First-principles data

Y2PtSi, (001)-oriented slab, around 7 Å in thickness, indices relative to the ordered structure's axes, outermost Y exchanged for La / r²SCAN / work function 1.96 eV
Au13Cu2(110) surface in P-1, thickness t = 7.9 Å / PBEsol / work function 5.06 eV
Sr2Ag6Sn, (10-10) film, about 10 Å thick (on the ordered crystal's own axes), with Li for the outermost Ag / vdW-DF-cx / work function 1.81 eV
ordered Hf1.5Zr0.5CSn(11-20) surface in P3m1, thickness t = 8.3 Å / vdW-DF2 / work function 4.07 eV